Computed values

With SOGGA, we obtain for a neutral As vacancy (VAs) (site 2 of 2) in Ga5N2PAs2 in Cm (30-atom supercell, referenced to the pure elements) (remark: doubtful: it includes the strain energy of another functional's geometry) a ΔE_f of 1.43 eV.

Calculations on a neutral Na vacancy (site 1 of 2) in KNa2YI6 in R3 (30-atom cell, from the pure elements) with r2SCAN meta-GGA yield a ΔE_f of 3.89 eV.

With r2SCAN meta-GGA, we obtain for a neutral C vacancy (VC) (next to 1 C) in Si2C in P2/m (Si-rich limit, 24-atom supercell) a ΔE_f of 3.23 eV.

Calculations on a neutral Al vacancy (VAl) in Ti5AlSb2 in C2/c (32-atom supercell, referenced to the pure elements) with r2SCAN+SOC (remark: doubtful: it includes the strain energy of another functional's geometry) yield a ΔE_f of 3.41 eV.